Calculated properties

According to MACE-MPA-0+D3(BJ) (machine-learned potential), Ga3AlNAs3 (Pm) ((001) plane strained biaxially by +1%) has a minimum optical phonon frequency ω_min at the Γ point (imaginary modes negative) of 66.00 1/cm. According to DFT (PBEsol), chalcopyrite AgGaTe2 ((110) in-plane biaxial strain of +3%, no out-of-plane cell relaxation) has an E_strained − E_unstrained of 17.36 meV atom⁻¹ and a mean in-plane normal stress in the tension-positive convention of 2.898 GPa. According to optB88-vdW, Cu2ZnHfS4 (I-42m) (remark: without LO-TO splitting) has a highest-frequency Γ mode without LO–TO splitting of 363 1/cm. At the PET-OMAD-S (machine-learned potential) level, TiV2SiC4 (P3m1) (remark: without LO-TO splitting) shows a highest-frequency Γ mode without LO–TO splitting of 763 1/cm. At the r2SCAN+D3(BJ) level, PtSSe (P3m1) (at 2 GPa) shows a mean atomic volume of 19 Å³/atom. According to vdW-DF3-opt2, Cu2AgZn (P4/mmm) (on the lattice of Pd2AgZn) has a D(E) averaged from about 0.2 eV below to about 0.2 eV above EF of 0.310 states/eV per atom and a mean Fermi velocity ⟨vF⟩ of 9.838 10⁵ m/s. At the MS-PBEl level, HfWTiN3 (P-3m1) shows a theoretical bandgap energy of 0.0 eV. At the r2SCAN+rVV10 level, SnGe4O9 (C2) (remark: doubtful) shows an effective mass of electrons of 1.20 m_0.